Calculated properties

- Cu2AlTeSe2 [Cm], Cl substituting for Te, 1 in 6: DFT (LDA) (remark: doubtful: it includes the strain energy of another functional's geometry) substitutional energy -1.06 eV
- Sc$_{3}$HfC$_{2}$S$_{2}$ [P3m1], Se incorporated on the S sublattice (next to 3 Hf and 3 Sc), 1-in-8 replacement: DFT-PBEsol substitutional energy 0.80 eV
- primitive tetragonal YRh$_{4}$B$_{4}$, Ga incorporated on the B sublattice, 1-in-16 replacement: DFT-r2SCAN substitutional energy 0.21 eV
- antiperovskite Sr$_{3}$SnO, Te incorporated on the Sn sublattice, 1-in-8 replacement: DFT-r2SCAN (remark: doubtful) substitutional energy -0.36 eV
- rutile TiO2 [P42/mnm], Co substituting for Ti, 1 in 16: DFT-r2SCAN (remark: doubtful) substitutional energy 8.10 eV
- TaV$_{2}$ Laves phase [Fd-3m], Ag incorporated on the vanadium sublattice, 1-in-16 replacement: DFT-r2SCAN substitutional energy 0.71 eV
- antifluorite magnesium germanide [Fm-3m], Lu incorporated on the Mg sublattice, 1-in-32 replacement: PET-OMAD-S (machine-learned potential) substitutional energy -0.39 eV
- Sn$_{2}$TiO$_{4}$ [P4$_{2}$/mbc], Si incorporated on the Ti sublattice, 1-in-4 replacement: SevenNet-0 (machine-learned potential) substitutional energy 1.86 eV
- Ta$_{2}$WSe$_{2}$Te$_{4}$ [P3m1], Br incorporated on the Se sublattice (site 1 of 2), 1-in-8 replacement: DFT-HSE06 (remark: doubtful: it includes the strain energy of another functional's geometry) substitutional energy 1.24 eV
- zinc-blende GaP [F-43m], Cu substituting for Ga, 1 in 27: DFT (LDA) (remark: doubtful: it includes the strain energy of another functional's geometry) substitutional energy 1.73 eV
- La$_{4}$Ti$_{3}$O$_{12}$ [R-3], Ba incorporated on the La sublattice (6-fold site), 1-in-12 replacement: DFT (LDA) (remark: doubtful: it includes the strain energy of another functional's geometry) substitutional energy 4.00 eV
- Ga7NP3As3 [Cm], Sb substituting for P (site 2 of 3), 1 in 9: r²SCAN+SOC (remark: doubtful: it includes the strain energy of another functional's geometry) substitutional energy 1.11 eV
- Sn5Ge5Si6 [P3m1], Sb substituting for Ge (site 5 of 5), 1 in 15: DFT-PBEsol substitutional energy 0.54 eV
- ZrNi$_{2}$Ge$_{3}$ [I4/mmm], Si incorporated on the Ge sublattice (7-fold site), 1-in-12 replacement: DFT-r2SCAN substitutional energy -0.33 eV
- KHO [P2$_{1}$/c], Rb incorporated on the K sublattice, 1-in-24 replacement: r²SCAN+D3(BJ) substitutional energy 0.15 eV
- L12 Ni$_{3}$In, Be incorporated on the Ni sublattice, 1-in-24 replacement: r²SCAN+rVV10 (remark: doubtful: it includes the strain energy of another functional's geometry) substitutional energy 0.03 eV
- chalcopyrite AIS, Cd incorporated on the Ag sublattice, 1-in-8 replacement: DFT-HSE06 (remark: doubtful: it includes the strain energy of another functional's geometry) substitutional energy 0.24 eV
- ordered GaP$_{0.125}$As$_{0.875}$ [I-42m], In incorporated on the Ga sublattice (next to 3 As and 1 P), 1-in-16 replacement: DFT-r2SCAN substitutional energy 0.33 eV
- ZrMn$_{2}$Pd$_{9}$ [P4/mmm], Zn incorporated on the Pd sublattice (site 4 of 4), 1-in-18 replacement: BEEF-vdW (remark: doubtful: it includes the strain energy of another functional's geometry) substitutional energy -0.37 eV
- rock-salt cadmium(II) sulfide [Fm-3m], Ti incorporated on the Cd sublattice, 1-in-27 replacement: DFT-r2SCAN (remark: doubtful) substitutional energy -1.37 eV
- metallic rhodium, substitutional Ru atom, 1-in-27 replacement: DFT-PBEsol substitutional energy -0.06 eV
- ZnGa2O4 [I41/amd], Ag substituting for Ga, 1 in 8: DFT-HSE06 (remark: doubtful: it includes the strain energy of another functional's geometry) substitutional energy 6.50 eV
- stannite-type Cu$_{2}$CdSnTe$_{4}$, Se incorporated on the Cd sublattice, 1-in-4 replacement: optB88-vdW (remark: doubtful: it includes the strain energy of another functional's geometry) substitutional energy 1.92 eV
- CsRbHgTe [F-43m], Se substituting for Te, 1 in 8: DFT-HSE06 (remark: doubtful: it includes the strain energy of another functional's geometry) substitutional energy 0.09 eV
- zinc-blende magnesium selenide, W incorporated on the Mg sublattice, 1-in-27 replacement: DFT-r2SCAN substitutional energy 6.37 eV
- V$_{2}$Mo$_{2}$Ge$_{3}$Si$_{5}$ [Amm2], Zr incorporated on the vanadium sublattice (next to 3 Ge and 7 Si), 1-in-6 replacement: MS-B86bl (remark: doubtful: it includes the strain energy of another functional's geometry) substitutional energy 0.41 eV
- anti-CdI2-type tantalum hemicarbide, Re incorporated on the Ta sublattice, 1-in-18 replacement: MS0 (remark: doubtful: it includes the strain energy of another functional's geometry) substitutional energy 1.34 eV
- SnSi3C2Ge2 [Pm], In substituting for Sn (site 1 of 2), 1 in 4: DFT-PBEsol substitutional energy -0.08 eV
- Co$_{3}$GaC [Pm-3m], Al incorporated on the Ga sublattice, 1-in-7 replacement: DFT-r2SCAN substitutional energy -0.65 eV
- CuBSSe [I2$_{1}$2$_{1}$2$_{1}$], Si incorporated on the B sublattice, 1-in-10 replacement: DFT (LDA) (remark: doubtful: it includes the strain energy of another functional's geometry) substitutional energy 1.47 eV
- BeCu$_{2}$SnTe$_{4}$ [I-4], S incorporated on the Te sublattice, 1-in-16 replacement: DFT-HSE06 substitutional energy -0.30 eV
- TeSe$_{3}$O [P1], Bi incorporated on the Se sublattice (site 4 of 6), 1-in-18 replacement: DFT-HSE06 (remark: doubtful: it includes the strain energy of another functional's geometry) substitutional energy 1.22 eV